Computed values

Crystal & Symmetry & System & Functional & Result \\
\hline
cubic IrRhZnGa & No. 216 & +1.5% biaxial strain in the (110) plane & r2SCAN meta-GGA & density 13.02 g/cm^3; average nearest-neighbor distance ⟨dNN⟩ 2.587 Å; distance from gallium to the closest atom in its first coordination shell 2.585 Å; longest Ga bond length in the first coordination shell 2.639 Å; out-of-plane strain normal to (110) -1.238 % \\
monoclinic KLu₂TaO₆ & No. 12 & - & r2SCAN meta-GGA & density 8.229 g/cm^3; average nearest-neighbor distance ⟨dNN⟩ 2.066 Å; a-axis lattice constant 12.15 Å; unit-cell parameter b 5.497 Å; c 8.364 Å; β (conventional cell) 105.8 degrees \\
monoclinic Li₂YSbTe₃Se & No. 6 & - & r2SCAN meta-GGA & density 5.127 g/cm^3; average nearest-neighbor distance ⟨dNN⟩ 2.820 Å; a-axis lattice constant 7.511 Å; unit-cell parameter b 4.229 Å; c 7.531 Å; β (conventional cell) 111.7 degrees \\
trigonal MoSn₃S₇Se & No. 156 & - & r2SCAN+rVV10 & density 4.727 g/cm^3; average nearest-neighbor distance ⟨dNN⟩ 2.544 Å; a-axis lattice constant 3.592 Å; c 23.75 Å; average distance from the Mo site to its 6 nearest neighbors 2.484 Å \\
GaPOTeSe2 & P1 & - & r2SCAN meta-GGA & density 4.263 g/cm^3; average nearest-neighbor distance ⟨dNN⟩ 1.987 Å; a-axis lattice constant 5.469 Å; unit-cell parameter b 5.894 Å; c 6.217 Å; avg. 1NN shell distance (Ga site) 1.927 Å \\
tetragonal Mg₃Y₂Hf & No. 123 & - & DFT (PBEsol) & density 4.866 g/cm^3; average nearest-neighbor distance ⟨dNN⟩ 3.130 Å; a-axis lattice constant 3.585 Å; c 11.40 Å; average distance from the Hf site to its 8 nearest neighbors 3.033 Å \\
monoclinic Zn₃Sn₂Te₅ & No. 12 & - & r2SCAN meta-GGA & density 6.643 g/cm^3; average nearest-neighbor distance ⟨dNN⟩ 2.883 Å; a-axis lattice constant 13.25 Å; unit-cell parameter b 6.059 Å; c 9.366 Å; β (conventional cell) 134.5 degrees \\
orthorhombic Cd₄Se₃S & No. 38 & - & r2SCAN meta-GGA & density 5.080 g/cm^3; average nearest-neighbor distance ⟨dNN⟩ 2.595 Å; a-axis lattice constant 4.327 Å; unit-cell parameter b 10.50 Å; c 10.34 Å; mean bond length at the S site for 4-fold coordination 2.571 Å \\